First-principles data

Calculations on conduction electrons in vendidaite (Al2(SO4)(OH)3Cl·6H2O) with r²SCAN + spin-orbit coupling yield a Seebeck coefficient at 300 K (doping 1e+18 per cm³) of -404 μV/K, a Seebeck coefficient at 300 K (doping 1e+19 per cm³) of -214 μV/K and a Seebeck coefficient at 300 K (doping 1e+20 per cm³) of -68 μV/K.
Calculations on conduction electrons in ordered Sr0.2Ca0.8Se (C2/m) with r²SCAN + spin-orbit coupling yield a Seebeck coefficient at 300 K (doping 1e+18 per cm³) of -495 μV/K, a Seebeck coefficient at 300 K (doping 1e+19 per cm³) of -299 μV/K, a Seebeck coefficient at 300 K (doping 1e+20 per cm³) of -124 μV/K and a Seebeck coefficient at 300 K (doping 1e+21 per cm³) of -32 μV/K.
With HSE06 + spin-orbit coupling, we obtain for conduction electrons in alpha-HfNBr a Seebeck coefficient at 300 K (doping 1e+18 per cm³) of -494 μV/K, a Seebeck coefficient at 300 K (doping 1e+19 per cm³) of -296 μV/K, a Seebeck coefficient at 300 K (doping 1e+20 per cm³) of -104 μV/K and a Seebeck coefficient at 300 K (doping 1e+21 per cm³) of -11 μV/K.
With HSE06 + spin-orbit coupling, we obtain for holes in Bi10Mo3O24 (C2) (remark: The holes are so heavy that they may hop rather than move in bands, which the calculation assumes) a Seebeck coefficient at 300 K (doping 1e+18 per cm³) of 734 μV/K, a Seebeck coefficient at 300 K (doping 1e+19 per cm³) of 535 μV/K, a Seebeck coefficient at 300 K (doping 1e+20 per cm³) of 336 μV/K and a Seebeck coefficient at 300 K (doping 1e+21 per cm³) of 135 μV/K.
With HSE06 + spin-orbit coupling, we obtain for holes in SrTeO3 (P21/c) a Seebeck coefficient at 300 K (doping 1e+18 per cm³) of 752 μV/K, a Seebeck coefficient at 300 K (doping 1e+19 per cm³) of 554 μV/K, a Seebeck coefficient at 300 K (doping 1e+20 per cm³) of 356 μV/K and a Seebeck coefficient at 300 K (doping 1e+21 per cm³) of 164 μV/K.
With HSE06 + spin-orbit coupling, we obtain for conduction electrons in spinel MgY2Se4 a Seebeck coefficient at 300 K (doping 1e+18 per cm³) of -362 μV/K, a Seebeck coefficient at 300 K (doping 1e+19 per cm³) of -176 μV/K and a Seebeck coefficient at 300 K (doping 1e+20 per cm³) of -53 μV/K.
Calculations on electrons in SiTe2 (P21/c) with HSE06 + spin-orbit coupling yield a Seebeck coefficient at 300 K (doping 1e+18 per cm³) of -457 μV/K, a Seebeck coefficient at 300 K (doping 1e+19 per cm³) of -263 μV/K, a Seebeck coefficient at 300 K (doping 1e+20 per cm³) of -98 μV/K and a Seebeck coefficient at 300 K (doping 1e+21 per cm³) of -29 μV/K.
With r²SCAN + spin-orbit coupling, we obtain for valence-band holes in Cd2MgTe3 (Cc) a Seebeck coefficient at 300 K (doping 1e+18 per cm³) of 499 μV/K, a Seebeck coefficient at 300 K (doping 1e+19 per cm³) of 303 μV/K, a Seebeck coefficient at 300 K (doping 1e+20 per cm³) of 129 μV/K and a Seebeck coefficient at 300 K (doping 1e+21 per cm³) of 38 μV/K.